{"formula": "β-trisilicon tetranitride", "case": "P63 before optimization", "xc": "LDA", "remark": "doubtful: it includes the strain energy of another functional's geometry", "ΔE relative to I-43d [meV/atom]": -77.16}